1. MgPd₂Cu, film with its surfaces parallel to the (110) planes, about 11 Å thick, with aluminum in place of the outermost copper: GGA-PBEsol mean distance to the nearest neighbour 2.599 Å, height between the outermost atoms 9.082 Å, distance from a replaced site to the nearest atom of the rest of the film 2.574 Å
2. trigonal Cu₂Al₃ (P-3m1), Al-site Bi (11-fold site), site fraction 1/18: r²SCAN lattice constant a 4.136 Å, lattice constant c 5.108 Å, mean distance from the doped site to its 11 nearest neighbours 2.907 Å, change in volume per atom 4.052 %
3. CsRbZn2P2 (P-3m1): HLE16 mean electron mass 0.19 m_e
4. rhombohedral aluminium carbide, Al-site Na (1-fold site), 6.25% Na substitution: r2SCAN+D3(BJ) (remark: doubtful: the moment doesn't fit the electron count, so bands are partly filled on this k-mesh) net spin moment of the cell 1.285 μB, largest spin moment on one atom 0.472 μB
5. chalcopyrite cadmium silicon diarsenide (I-42d): GGA-PBEsol lattice constant a 5.890 Å, lattice constant c 10.96 Å; vs observed: a = 5.884, c = 10.882 Å (chalcopyrite, 298 K)
6. monoclinic AlGaTe₂ (Cm): LDA (remark: doubtful: it includes the strain energy of another functional's geometry) energy of formation -0.31 eV/atom
7. trigonal ZrTa₃W₈ (P3m1): PET-OMat-S (machine-learned potential) bulk modulus 225 GPa
8. orthorhombic LaFePtB₂ (F222): GGA-PBEsol (remark: doubtful: it relaxed to a cell whose proportions differ from the given one's by over 8%) bulk modulus 139 GPa
9. BaGd2PdO5 (P4/mbm), (101) surface, 6.5 Å film: GGA-PBEsol electron affinity 3.20 eV
10. Al2BAs3 (Imm2), (010) surface, 5.7 Å film: HSE12 computed smallest direct gap 1.254 eV
11. monoclinic Sc₅NO₅(100) surface (C2/m), 4.7-Å-thick slab: HSE06 computed band gap 0.00 eV
12. cubic Rb₂AcOsO₆ (Fm-3m), Rb-site Ba, site fraction 1/8: GGA-PBEsol density of states within about 0.4 eV of the Fermi level 0.525 states/eV per atom
13. monoclinic Mg₂Ni₃O₈ (C2/m), O-site Cl (next to 1 Mg and 2 Ni), site fraction 1/16: r²SCAN lattice constant a 10.26 Å, lattice constant b 5.720 Å, lattice constant c 4.757 Å, mean distance from the doped site to its 3 nearest neighbours 2.277 Å, change in volume per atom 4.106 %
14. tetragonal CdZnSi₂As₄ (I-4): PET-MAD-S 1.6+D3(BJ) (machine-learned potential) volume 22.3 Å³/atom
15. hexagonal Pd₂AuZn₆ (P-62m): MGGAC density of states within about 0.4 eV of the Fermi level 0.310 states/eV per atom
16. Y6PdCu5 (Cmmm): r2SCAN+SOC density of states within about 0.4 eV of the Fermi level 0.633 states/eV per atom